Q: What does transition-state theory on r2SCAN+rVV10 give for the reaction MoO2(acac)2 → MoO(acac)2* + O* (MoO2(acac)2 = bis(acetylacetonato)dioxomolybdenum) at a full inhibitor layer of butanethiol (bound by BuSH → C4H9S* + ½ H2; 6.1 per nm²), less one molecule per cell, on bare W(110) (1.48 nm² cell, gas at 10 Pa) (remark: not checked against measurements; from a constrained structure, not a true saddle; the inhibitors move aside, over an unknown barrier; the product can fall back, so it assumes a further step that takes 1 s; the reference layer relaxed to a lower form; the top may be a constrained point on the way into the layer; with estimated vibrations)?
A: The log10(r$_{net}$ / s⁻¹) per site at 150 °C, competing reactions neglected is -31.0, the log10(r$_{net}$ / s⁻¹) per site at 250 °C, competing reactions neglected is -27.3 and the log10(r$_{net}$ / s⁻¹) per site at 350 °C, competing reactions neglected is -26.0.

Q: What does r2SCAN+rVV10 give for an inhibitor layer of 1-octanethiol (bound by OctSH + OH* → C8H17S* + H2O) on a-HfO$_2$ with a surface OH coverage of 6.7 per nm² (cell footprint 1.19 nm²) (remark: this method missed its lab check on layers' densities and losses; one patch of a glass that a learned potential made)?
A: The stepwise reaction energy per added molecule for a coverage increase from 0 to 0.8 molecules/nm² is -0.59 eV.